Computed values

When neutral V(Al) (next to 11 Al and 1 In) in Al₈In (I4/mmm, tetragonal) (27-atom host supercell, Al-rich regime) is calculated with r²SCAN+SOC (remark: doubtful), the formation energy is 0.43 eV. When a neutral Ru vacancy in NaSr2RuO6 (P21/c) (40-atom cell, from the pure elements) is calculated with SevenNet-0 (machine-learned potential), the formation energy is 11.21 eV. We ran SevenNet-0 (machine-learned potential) on a neutral O interstitial in Tl2SeI4 (I4/mmm) (28-atom cell, from the pure elements) and found that its formation energy is -1.09 eV. We ran DFT-PBEsol on a neutral vanadium-on-Al antisite (14-fold site) in Al₃V₂ (C2/m, monoclinic) (30-atom host supercell, V-rich regime) and found that its formation energy is 0.29 eV. When neutral V(As) (9-fold site) in ZrHfGe₂As₂ (P4mm, tetragonal) (24-atom cell, μi = μi(pure element)) is calculated with DFT-PBEsol, the formation energy is 2.63 eV. We ran SevenNet-l3i5 (machine-learned potential) on neutral V(Zr) (11-fold site) in PtZr₆Ge₂ (P31m, trigonal) (27-atom cell, μi = μi(pure element)) and found that its formation energy is 2.54 eV. When neutral As(Ga) (site 4 of 4) in ordered Ga₀.₈Al₀.₂As (Cm, monoclinic) (30-atom cell, μi = μi(pure element)) is calculated with MS2 (remark: doubtful: it includes the strain energy of another functional's geometry), the formation energy is 2.28 eV. When neutral V(Ni) (4-fold site) in Ni₂SrSb₂ (P4/nmm, tetragonal) (30-atom cell, μi = μi(pure element)) is calculated with PET-OMat-S (machine-learned potential), the formation energy is 0.26 eV.